DFT results

Task: estimate the rev-vdW-DF2 result for SnGeS2Se2 in P2/m (remark: without LO-TO splitting).
Answer: maximum zone-center phonon frequency (no LO-TO splitting) 307 cm^-1

Q: What does PBEsol give for trigonal Al3P2As in P3m1, trigonal (remark: without LO-TO splitting)?
A: The maximum zone-center phonon frequency (no LO-TO splitting) is 434 cm^-1.